Task: estimate the r²SCAN+rVV10 on rev-vdW-DF2 geometries result for an ordered monolayer of the amine C18H39N (R-NH2 → RNH2*, R = octadecyl) on clean Cu(100) single-crystal surface (3.94 molecules per nm², 1 per cell) (remark: not checked against measurements).
Answer: ΔE_rxn per molecule (vs uncoated surface + gas, negative if favourable) -2.37 eV and Φ_bare 4.66 eV